Simulation summary

noncentrosymmetric orthorhombic Pca2₁ polymorph of HfO2, pinned to the (011) surface mesh of the polar phase at +3% biaxial strain, own lowest-energy film orientation | r²SCAN+rVV10 | mean Bader charge of Hf 2.73 e | mean Bader charge of O -1.37 e
substoichiometric polar Pca2_1 HfO2 with uncompensated oxygen vacancies occupying 1.56% of the O sublattice, Hf32O63 cell, film with (111) orientation at +2% equibiaxial strain | r²SCAN+rVV10 | mean Bader charge of Hf 2.69 e | mean Bader charge of O -1.37 e
t-HfO2 (P42/nmc) with 3.12% N on the anion sites and 1.56% compensating O vacancies (per O site), no applied stress or strain, modeled with a Hf32O61N2 cell | r²SCAN+rVV10 (remark: the tetragonal cell is distorted, and is tetragonal only on average) | mean Bader charge of Hf 2.72 e | mean Bader charge of O -1.37 e | mean Bader charge of N -1.79 e
P42/nmc tetragonal modification of Hf0.5Zr0.5O2, in-plane lattice fixed to the polar phase's (001) plane at +1% biaxial strain, most stable orientation of this phase, one Hf16Zr16O64 special quasirandom structure | r²SCAN+rVV10 | mean Bader charge of Hf 2.74 e | mean Bader charge of Zr 2.69 e | mean Bader charge of O -1.36 e
tetragonal P42/nmc phase of Hf0.75Zr0.25O2 with 1.56% of the O sublattice left vacant without charge compensation, fully relaxed Hf24Zr8O63 supercell, one special quasi-random structure | r²SCAN+rVV10 | mean Bader charge of Hf 2.74 e | mean Bader charge of Zr 2.56 e | mean Bader charge of O -1.37 e
oxygen-deficient m-Hf0.5Zr0.5O2, S.G. P21/c, 3.12% of the oxygen sublattice vacant without charge compensation, in-plane lattice fixed to the polar phase's (111) plane at 0% biaxial strain, most stable orientation of this phase, one Hf16Zr16O62 special quasirandom structure | r²SCAN+rVV10 (remark: the monoclinic phase is strongly distorted) | mean Bader charge of Hf 2.73 e | mean Bader charge of Zr 2.54 e | mean Bader charge of O -1.36 e